Task: estimate the transition-state theory on optB88-vdW//r²SCAN+rVV10 (no better than guessing on published processes) result for the initial uptake of tetrakis(ethylmethylamido)hafnium with no inhibitor on bare Cu(111) relative to amorphous HfO2 carrying F at 6.7 nm⁻² (precursor pressure at the surface 10 Pa) (remark: r2SCAN+rVV10 missed its lab check on sticking probabilities; first steps on ideal surfaces, not a film's selectivity; one patch of a glass that a learned potential made; the slab has a lower form; this approach missed its lab check on selectivity; uptake on Cu(111) may be too high; uptake on fluorinated HfO2 may be too high).
Answer: log10 of the uptake rate on Cu(111) over that on fluorinated HfO2 at 150 °C 0.0 and log10 of the uptake rate on Cu(111) over that on fluorinated HfO2 at 250 °C 0.0